First-principles data

With r²SCAN, we obtain for an In atom (with a share of the trapped electrons; neighbours O at 2.10, 2.16, 2.16 and 2.58 Å; nearest metal In at 2.75 Å; 3.05 Å from the defect) at interstitial H (charge -1; as a hydroxyl; nearest metals In at 2.6 Å, In at 2.7 Å, In at 2.7 Å, In at 2.9 Å and In at 2.9 Å) in glassy In₂O₃ (remark: not checked against measurements; a learned potential made the glass; metals trap two of the electrons, and in HSE06 such forms are almost never as stable as charge +1; includes a lasting rearrangement of the glass; without the cell's charged background, about 0.2 eV higher per unit of positive charge; with the core hole its sign may differ) an initial-state indium 1s core-electron binding energy minus its mean value in the film without defects of 0.20 eV and a defect-induced initial-state shift in the In 1s binding energy of the same atom of 0.18 eV.